- gaseous Rh(NO), name: nitrosylrhodium: B2GP-PLYP-D3(BJ)//ωB97X-D3(BJ) (remark: not checked against measurements; this method's vertical and adiabatic electronic energies are in an impossible order, so at least one is poor) vertical electron affinity 0.80 eV
- gaseous V(NtBu)H3, name: (tert-butylimido)trihydridovanadium: r2SCAN-D4//ωB97X-D3(BJ) (remark: not checked against measurements) vertical electron affinity 0.85 eV, electron affinity (adiabatic) 1.51 eV, VDE of the anion 1.89 eV
- gaseous NbF5(NHMe2), name: (dimethylamine)pentafluoroniobium: r2SCAN-D4//ωB97X-D3(BJ) (remark: not checked against measurements; an electronic state is unsure) vertical electron affinity 0.53 eV
- gaseous CoF(iPr-amd), name: (N,N'-diisopropylacetamidinato)fluorocobalt: r2SCAN-D4//ωB97X-D3(BJ) (remark: not checked against measurements) vertical electron affinity 0.58 eV, electron affinity (adiabatic) 0.88 eV, VDE of the anion 1.51 eV